DFT-PBEsol gives HgPb₃S₃Se [Pmmm, no. 47] a volume per atom of 25.1 Å3/atom.
OFR2 predicts that NiAgCuAl5 [P3m1] has a volume per atom of 14.8 Å3/atom.
MACE-MPA-0 (machine-learned potential) gives YTeS [Cm, no. 8] a volume per atom of 29.4 Å3/atom.
OFR2 gives Ti2Ni2In [P4/mbm] a volume per atom of 14.5 Å3/atom.